Crystal	Space group	Case	Theory	Temperature coefficient of the phonon-limited resistivity at 300 K (r2SCAN, with any spin-orbit correction) [% per K]
ThYSb2	I41/amd, No. 141	spin-orbit: if heavy	Ziman's formula (on r²SCAN's electron-phonon coupling, with PBEsol's spin-orbit correction)	0.349
GaZn4Pt5	Pmmm, No. 47	spin-orbit: if heavy	Ziman's formula (on r²SCAN's electron-phonon coupling, with PBEsol's spin-orbit correction)	0.346
LaTh3C2N2	R-3m	spin-orbit: if heavy	Ziman's formula (on r²SCAN's electron-phonon coupling, with PBEsol's spin-orbit correction)	0.412
1T-SiTe2	-	-	Ziman's formula (on r²SCAN's electron-phonon coupling, with PBEsol's spin-orbit correction)	0.351